First-principles data

With r²SCAN+U, we obtain for Ni5Cr2O8 (nickel chromium oxide) [Immm, orthorhombic] a largest atomic moment of 2.53 μB, a magnetisation of 0.16 T and a lead of parallel spins over the best other order of -71 meV per magnetic atom.
With DFT-r2SCAN, we obtain for the (001) face of Ca2HfO4 (calcium hafnium oxide) [Pbca, orthorhombic] a surface energy of 1.0 J/m².
Calculations on BaBiCsO6Te [F-43m, cubic] with DFT-r2SCAN yield a shear modulus of 63 GPa and a Young's modulus of 161 GPa.
Calculations on the (11-20) surface of PKU-5 (Al4B6O15) with band alignment in G0W0 (on r²SCAN's bands) (remark: from the mean of two faces 0.8 eV apart; a learned potential puts a cut that couldn't be used 0.29 J/m² lower) yield an ionisation energy by G0W0 at the most stable face of 10.60 eV and an electron affinity by G0W0 at the most stable face of 1.18 eV.
With DFT-r2SCAN, we obtain for the (32-1) surface of NbCu2Au15In2 [C2/m] an adsorption energy of whole H2 in r2SCAN of -0.56 eV.
With DFT-r2SCAN, we obtain for the Pd-Cu-Ag-Au compound Pd2Cu10AgAu11 [P4/mmm, tetragonal] a volume of 15 Å³ per atom.
With DFT-r2SCAN, we obtain for the Sc-Ir-Sn compound Sc4Ir3Sn [P4/mmm, tetragonal] a net moment of 0.0 μB per atom.
With DFT-PBEsol, we obtain for stannite Cu2HgSiTe4 a volume of 27 Å³ per atom.
Calculations on full-Heusler Fe2SiTi with r²SCAN+rVV10 yield an energy of formation of -0.6 eV per atom.
With r²SCAN+U, we obtain for FeGeK2O9Si2 [P-1, triclinic] a density of 3.53 g/cm³ and an energy above competing phases of 68 meV/atom.
Calculations on the Y-Ni compound Y3Ni [C2/m, monoclinic] with DFT-r2SCAN yield an energy of formation of -0.2 eV per atom.
Calculations on the Fe-Sn compound Fe5Sn3 [P6_3/mcm, hexagonal] with DFT-r2SCAN yield a volume of 17 Å³ per atom.
With r²SCAN+U, we obtain for the (0001) surface of Ca4Fe14O25 [R32] (remark: may be polar) a surface energy of 1.3 J/m².
Calculations on BN2SbSr3 [Pm-3m, cubic] with r²SCAN+rVV10 yield a volume of 23 Å³ per atom.
With r²SCAN+rVV10, we obtain for PdAlTe2 (palladium aluminum telluride) [P-3m1, trigonal] a volume of 28 Å³ per atom.
With DFT-r2SCAN, we obtain for Ir2ZrAl [P4/mmm] a shear modulus of 102 GPa and a Young's modulus of 265 GPa.